First-principles data

formula & symmetry & system & theory & remark & result \\
\hline
SiC & P63mc & 4H polytype, in tension along [10-10], other stresses relaxed & RPBE & the same calculation in r2SCAN missed its lab check & ideal tensile strength (first peak of the true stress) 47.6 GPa \\
molybdenum–lead neutral-atom pair in isolation & - & lowest potential curve found, separated-atom asymptote set to zero & scalar-relativistic PBE0 & not checked against measurements; lacks spin-orbit coupling, which matters here & interaction energy (1.8 Å apart) 10.46 eV; interaction energy (2 Å apart) 3.462 eV; interaction energy (2.2 Å apart) 0.508 eV; interaction energy (2.4 Å apart) -0.608 eV; interaction energy (2.6 Å apart) -1.197 eV \\
bare, unpassivated (110) NiAl & - & O atom (bonded to 2 Al and Ni of the surface) of reacted N2O (split into N2 (on Ni) and O (on Al and Ni)), adsorption density 1.08 nm⁻² & r2SCAN on r2SCAN+rVV10 geometries & other products may be lower & Bader charge of O (ground state) -1.52 e; Bader charge of O (with the core hole, counting its charge) -0.96 e; adsorbate's gain of Bader electrons with the core hole (which overstates the charge transfer) 0.47 \\
amorphous InGaZnO_x (In/Ga/Zn molar ratio 2/1/2) & - & O atom (neighbours In at 2.07 Å (which has 5 O), Zn at 2.08 Å (4 O), In at 2.17 Å (5 O); 2.79 Å from the defect) at an O vacancy holding one H (charge +1; as H on metal; the missing O was bonded to 3 In and 1 Ga; nearest metals Ga at 1.9 Å, In at 2.2 Å, In at 2.4 Å, In at 2.5 Å and Ga at 3.4 Å) & r2SCAN ΔSCF & not checked against measurements; a learned potential made the glass; without the cell's charged background, about 0.2 eV higher per unit of positive charge & core-level O 1s binding-energy shift (relative to its element's mean in the defect-free film) -0.48 eV \\
interstitial Ta in amorphous W$_2$N & - & relaxation started from the biggest holes in the network, averaged over sites & r²SCAN & this method missed its lab check; a learned potential made the glass; the glass settled further at some sites; a lower path may be missing; some hops end in hardly any well; other atoms move most in some hops; single hops understate the barrier to diffusion & barrier of the easiest single hop 1.80 eV; solution energy at the easiest hop's saddle (against bulk Ta) 1.27 eV \\
Ru(0001), with a quarter layer of O in hcp hollows (2×2) & - & Se atom (in HSe; bonded to H, and to 3 Ru of the surface) of reacted H2Se (split into HSe (on Ru) and H (on Ru)), coverage 0.99 per nm² & PBEsol ΔSCF on r2SCAN+rVV10 geometries & not checked against measurements; other products may be lower & core-level Se 3d5/2 binding-energy shift (relative to Se bonded to 2 H in gaseous H2Se, after adding the adsorbate-free surface's work function) -2.42 eV \\
corundum-type Ga$_2$O$_3$ & - & As$_{\mathrm{O}}$ defect & HSE06 & not checked against measurements & lowest stable charge -1 e \\
gaseous Sn(GeH3)Cl3 & - & name: trichloro(germyl)tin & ωB97M-V//ωB97X-D3(BJ) & - & Cl 3p share of the extra electron's orbital in the relaxed anion 35 %; Sn 5s share of the extra electron's orbital in the relaxed anion 26 %; Sn 5p share of the extra electron's orbital in the relaxed anion 26 %; Ge 4p share of the extra electron's orbital in the relaxed anion 5 %; root-mean-square radius of the extra electron's orbital in the relaxed anion 2.3 Å \\
O$_2$ on hydroxylated m-HfO$_2$ (-111) with 2.3 on-top OH, 2.3 bridging OH and 2.3 co-adsorbed H$_2$O molecules per nm² & - & 0.76 intact molecules per nm² & HSE06-D3//r2SCAN+rVV10 & not checked against measurements & adsorption energy (negative if bound) -0.16 eV \\
monoclinic Hf$_{0.5}$Zr$_{0.5}$O$_2$, space group P21/c, doped with aluminum (6.25% of cation sites) and containing 1.56% compensating oxygen vacancies & - & +1% biaxial strain relative to the polar phase's (111) plane, lowest-energy orientation for this phase, one Hf$_{15}$Zr$_{15}$Al$_2$O$_{63}$ SQS cell & r2SCAN+rVV10 & not checked against measurements; the monoclinic phase is strongly distorted; linear only in small fields & mean static permittivity (at fixed strain) 35.8; static permittivity normal to the film (at fixed strain, with its long axis at about 55° to the film's normal, its twofold axis at about 55° to the film's normal and the normal within its acute angle) 25.4; lowest principal static permittivity (at fixed strain) 18.1; middle principal static permittivity (at fixed strain) 27.3; highest principal static permittivity (at fixed strain) 62.1 \\
tetragonal (P4mm) KNbO$_3$(001) sandwiched between NiO$_2$-terminated LaNiO$_3$(001) electrodes under short-circuit conditions & - & abrupt interfaces, cubic-phase perovskite LaNiO$_3$ strained to match a single-domain, KO-terminated film of 17 cation planes & r2SCAN+rVV10 & not checked against measurements; carriers spilled into the film in r2SCAN+rVV10, so barriers and fields reflect a pinned band edge, not the interface & out-of-plane zero-field polarization of the structure in the film's middle 28.6 μC/cm² \\
gas-phase ion-pair formation e⁻ + Mo(CO)2(CNMe) → Mo(CO)(CNMe)⁻ + CO⁺ + e⁻ & - & CNMe: methyl isocyanide & CCSD(T)//ωB97X-D3(BJ) & not checked against measurements; some of this molecule's thresholds have a large triples correction & thermochemical threshold energy at 0 K 15.19 eV \\
gas-phase ligand exchange Ru(Me-amd)2(CO)2 + Si2H6 → RuH(Me-amd)(CO)2 + CH3NC(CH3)N(CH3)SiH2SiH3 & - & Me-amd: N,N'-dimethylacetamidinate & PW6B95-D3(BJ)//ωB97X-D3(BJ) & not checked against measurements & transition-state enthalpy at 298 K (relative to the separated reactants, singlet path, step 2 of 2) 68.9 kJ/mol \\
Pb-doped polar orthorhombic ZrO$_2$ (Pca2₁) with Pb on 6.25% of cation sites and charge-compensating vacancies on 3.12% of O sites & - & stress-free, one Zr$_{30}$Pb$_2$O$_{62}$ SQS, monodomain, 1 = long axis, 3 = polarization direction with fluorite as the nonpolar reference & r2SCAN+rVV10 & not checked against measurements & elastic constant C44 82 GPa; elastic constant C55 79 GPa; elastic constant C66 103 GPa \\
gas-phase dissociative ionization e⁻ + SbMe → Sb + CH3⁺ + 2 e⁻ & - & - & PBE0-D3(BJ)//ωB97X-D3(BJ) & not checked against measurements & thermochemical threshold energy at 0 K 12.10 eV \\
wurtzite GaN & P63mc & Mg on Ga's site next to a vacancy of N, charge +1, spin 1/2, about Cs symmetry, nucleus: Ga with 4 N at 1.93 to 2.00 Å, 5.29 Å from the atom with the most spin, mean of 2 alike & DD-PBE0 on HSE06 geometries & this charge is never the stable one; rough, as it's sensitive to the k-mesh; the isotropic part lacks core polarization & isotropic ⁶⁹Ga hyperfine coupling a 17.6 MHz; axial ⁶⁹Ga hyperfine coupling b (A∥ = a + 2b) 1.61 MHz \\
H-terminated Si(111) (one H per surface Si atom) & - & etch step (*Si)3Si• + CH3Cl(g) → (*Si)3SiCl + CH3(g) (the dangling bond taking Cl from CH3Cl), 1.15 nm² supercell & transition-state theory on r2SCAN+rVV10 & this method missed its lab check on barriers; semilocal DFT tends to lower or remove radicals' barriers & log10 of the rate of crossing the barrier in s⁻¹ (from the gas at 1 Torr, per free site, 25 °C) 2.6; log10 of the rate of crossing the barrier in s⁻¹ (from the gas at 1 Torr, per free site, 250 °C) 3.0; log10 of the rate of crossing the barrier in s⁻¹ (from the gas at 1 Torr, per free site, 600 °C) 3.5; log10 of the rate constant of crossing the barrier in s⁻¹ (from the adsorbed state, 25 °C) 8.9; log10 of the rate constant of crossing the barrier in s⁻¹ (from the adsorbed state, 250 °C) 10.4 \\
unsupported (101) nanosheet comprising 8 cationic layers of orthorhombic Pca21-ZrO$_2$ & - & polar axis: c, cell area: 37 Å², adsorbed H$_2$O: 1 per face, H⁺ moved from positive to negative face: 1 & r2SCAN+rVV10 & not checked against measurements & mean bond length of O bound to 3 cations (at the polarization's negative face) 2.13 Å; mean Bader charge of O bound to 3 cations (at the polarization's negative face) -1.32 e; mean bond length of OH bound to 1 cation (at the polarization's negative face) 2.03 Å; mean Bader charge of OH bound to 1 cation (at the polarization's negative face) -0.68 e; mean bond length of OH bound to 2 cations (at the polarization's negative face) 2.20 Å; mean Bader charge of OH bound to 2 cations (at the polarization's negative face) -0.70 e \\
indium gallium oxide (amorphous, 1 In per 1 Ga) & - & O atom (bonded to 3 In and 1 Ga; 2.33 Å from the defect) at an O vacancy (charge +2; the missing O was bonded to 1 In and 3 Ga; nearest metals In at 2.0 Å, Ga at 2.3 Å, Ga at 2.5 Å, Ga at 2.6 Å and Ga at 2.9 Å) & r²SCAN & not checked against measurements; a learned potential made the glass; without the cell's charged background, about 0.2 eV higher per unit of positive charge; with the core hole its sign may differ & initial-state O 1s binding-energy shift (relative to its element's mean in the defect-free film) 0.47 eV; initial-state O 1s binding-energy shift (relative to the same atom without the defect) 0.23 eV \\
bond scission of adsorbed SiH$_3$I that gives SiH$_3$* and I* on molybdenum (111) & - & - & harmonic transition-state theory on optB88-vdW//rev-vdW-DF2 & the same calculation in rev-vdW-DF2 missed its lab check on barriers; it probably has a faster way to split; no saddle, as the path falls straight to the products; a reactant or product has no intact minimum & log10 of the backward rate constant in s⁻¹ (300 °C, per site at unit coverages) -5.9 \\
one Ag atom on free-standing monolayer 1H-MoS2 with a 21.8° tilt boundary of pentagons and heptagons, with S-S bonds & - & where it lands & r2SCAN+rVV10 & - & Bader charge of Ag 0.59 e; shortest Ag-S distance 2.53 Å \\
Cu(111) (clean surface) & - & N atom (bonded to H, N and C, and to Cu of the surface) of intact adsorbed MeNHNH2, adsorption density 1.14 nm⁻² & PBEsol ΔSCF on r2SCAN+rVV10 geometries & its lab check passed, but had no case like this & core-level N 1s binding energy (from the Fermi level, calibrated to one measured line) 400.94 eV \\
Ge(111) with one Cl on each top Ge atom & - & etch step Cl2(g) → Cl (near the surface, with no covalent bond to it) + Cl (on its neighbour Ge), with the surface's Ge-Ge parted (the first reaction of Cl2 near the Ge-Ge back bond of (*Ge)3GeCl), surface unit cell of 1.25 nm² & HSE06-D3(BJ)//r2SCAN+rVV10 & not checked against measurements; its electronic state is in doubt & reaction energy (from the separated reactants to the product) 1.59 eV \\
the gas-phase reaction MoOF4 + cyclo[OSiH2OSiH2] → MoO(OSiH2OSiH2F)F3 & - & second reactant: a molecular model of a siloxane ring of two Si; surface modeled: silica & ωB97M-V//ωB97X-D3(BJ) & not checked against measurements; the new group bends back onto the metal, which a surface may not allow & reaction enthalpy at 298 K -183.6 kJ/mol; Gibbs energy of reaction at 100 °C and 1 bar -129.3 kJ/mol; Gibbs energy of reaction at 200 °C and 1 bar -113.9 kJ/mol; Gibbs energy of reaction at 300 °C and 1 bar -98.7 kJ/mol; Gibbs energy of reaction at 400 °C and 1 bar -83.5 kJ/mol \\
single Ag adatom on the Ag(111) surface & - & - & r2SCAN+rVV10 & this method missed its lab check on barriers & hopping diffusion barrier in the easiest direction 0.061 eV \\
Mo$_5$Si$_3$ & I4/mcm & (101) slab, outer planes as cut: Mo/Mo/Si/Mo at depths of 0.0/0.7/1.1/1.3 Å, axes: 9.7 × 9.7 × 4.9 Å & RPBE//rev-vdW-DF2 & not checked against measurements & surface energy (at mid-range chemical potentials) 2.34 J/m2 \\
N$_2$H$_4$* decomposition to 2 NH$_2$* on the acetylacetonate-covered Rh(111) surface (1.3 ligands/nm²) & - & 1.57 nm² cell, acac: acetylacetonate & optB88-vdW//rev-vdW-DF2 & the same calculation in rev-vdW-DF2 missed its lab check on clean surfaces' barriers; any barrier to entering the layer is left out & energy of the transition state relative to the gas-phase reactant -1.34 eV \\
gallium zinc oxide (amorphous, 5 Ga per 1 Zn) & - & Ga atom (bonded to 4 O; 3.33 Å from the defect) at an O vacancy (charge +2; the missing O was bonded to 3 Ga and 1 Zn; nearest metals Ga at 2.1 Å, Ga at 2.3 Å, Ga at 2.8 Å, Zn at 2.9 Å and Ga at 3.1 Å) & HSE06 on r2SCAN geometries & such values missed their lab check; a learned potential made the glass; includes a lasting rearrangement of the glass & quadrupole coupling C_Q of ⁷¹Ga -13.5 MHz \\
C & Fd-3m & N on C's site next to O on C's site, in its lowest form at each charge & r²SCAN & - & lowest principal value of the elastic dipole (positive if it expands the crystal) (charge 0) -7.7 eV; middle principal value of the elastic dipole (positive if it expands the crystal) (charge 0) 14.0 eV; highest principal value of the elastic dipole (positive if it expands the crystal) (charge 0) 25.9 eV \\
amorphous In-Ga-Zn oxide (In:Ga:Zn = 4:1:1) & - & O vacancy holding one H (charge 0; as H on metal; the missing O was bonded to 2 In, 1 Ga and 1 Zn; nearest metals Zn at 1.9 Å, In at 1.9 Å, Zn at 2.7 Å, In at 2.7 Å and In at 3.5 Å) & r²SCAN & not checked against measurements; a learned potential made the glass; it may ionize in a larger cell; this form is never the stable one in HSE06 & standard deviation of the whole ESR pattern from In, Ga and H hyperfine splittings 155.1 mT; standard deviation of the whole ESR pattern from In, Ga and H hyperfine splittings (without the nucleus that adds most) 15.8 mT; participation ratio of the spin (as a share of a cell of about 170 atoms) 0.060 \\
amorphous InGaZnO_x (In/Ga/Zn molar ratio 3/1/2) & - & Zn atom (neighbours O at 1.92, 1.98 and 2.03 Å; H at 1.71 Å; nearest metal In at 2.88 Å; 1.71 Å from the defect) at an O vacancy holding one H (charge +1; as H on metal; the missing O was bonded to 2 In, 1 Ga and 1 Zn; nearest metals Zn at 2.0 Å, In at 2.1 Å, Ga at 2.3 Å, In at 2.5 Å and Zn at 3.2 Å) & r²SCAN & not checked against measurements; a learned potential made the glass; without the cell's charged background, about 0.2 eV higher per unit of positive charge; with the core hole its sign may differ & initial-state Zn 1s binding-energy shift (relative to its element's mean in the defect-free film) 0.84 eV; initial-state Zn 1s binding-energy shift (relative to the same atom without the defect) 0.58 eV \\
contact between (111)-oriented fcc Cu and (010)-oriented FeB-type TiSi & - & bottom → top, 12:2 surface cells, ε$_{max}$ = 0.7%, close-packed rows ∥ & PBEsol + Landauer transport & the same calculation in r2SCAN missed its lab check on sharp joins of pure metals; an idealized interface & specific resistance 5.89 fΩ m²; mean electron reflection probability (incident from the lower Cu) 89.2 %; mean electron reflection probability (incident from the upper TiSi) 52.8 %; Landauer conductance per area 0.1206 ×10¹⁵ S/m² \\